| Crystal | Symmetry | System | Theory | Surface energy σ [J/m^2] |
|---|---|---|---|---|
| cubic Ni₁₇B₈ | Fm3̄m | (100) slab, NSP calculation | r2SCAN meta-GGA | 2.18 |